DFT results

r²SCAN run on Ni3Sn2Se2 (space group No. 166) finished: V/N = 17.4 Å³/atom
r²SCAN+rVV10 run on Cs3TlTh2Te6 (space group No. 12) finished: hole effective mass at 5° from the normal to the ab plane = 0.79 m_0, hole eff. mass (b direction) = 0.87 m_0, hole effective mass at 5 degrees from the crystallographic a direction = 4.7 m_0
r²SCAN+rVV10 run on Hf2Te3 (space group No. 12) finished: formation energy per atom = -0.87 eV atom⁻¹
r²SCAN+U run on Ca2VO4 (space group No. 14) finished: me* = 9.60 m_0
r²SCAN run on LuRu3B2 (space group P6/mmm) finished: position of the reflectivity dip = 530 nm, R_min at the reflectivity dip = 43 %
HSE06 run on BaEuH2Br2 (space group No. 99) finished: calculated smallest direct band-gap energy Eg,dir = 2.88 eV
r²SCAN run on Gd2IrO6 (space group No. 19) finished: stiffness matrix element C44 = 52.9 GPa, stiffness matrix element C55 = 61.4 GPa, stiffness matrix element C66 = 69.7 GPa
r²SCAN+rVV10 run on Na2Bi2US6 (space group No. 12) finished: me* = 15.00 m_0
r²SCAN run on Hf2Si (space group Pnma) finished: L* = 78, CIELAB red-green coordinate a* = -2, b* (CIELAB color) = 2, metric chroma C*ab = 3
r²SCAN run on La2Co2GaC (space group No. 71) finished: La 5d orbital occupancy per atom = 2.1, mean energy of the filled lanthanum 5d states measured from the Fermi level = -2.44 eV, La 4f orbital occupancy per atom = 0.2, mean energy of the filled lanthanum 4f states measured from the Fermi level = -1.85 eV, Co 3d orbital occupancy per atom = 7.8, mean energy of the filled cobalt 3d states measured from the Fermi level = -2.11 eV
r²SCAN+rVV10 run on AgGaI3Br (space group No. 1) finished: average Bader volume of Ag = 25.1 Å3, average Bader volume of Ga = 14.7 Å3, average Bader volume of I = 47.0 Å3, average Bader volume of Br = 39.1 Å3
r²SCAN run on La2Ag2Zn3 (space group No. 12) finished: interband ε2 at 0.5 eV = 92, interband ε2 at 0.75 eV = 76, interband ε2 at 1 eV = 54, interband ε2 at 1.25 eV = 34, interband ε2 at 1.5 eV = 27, interband ε2 at 2 eV = 14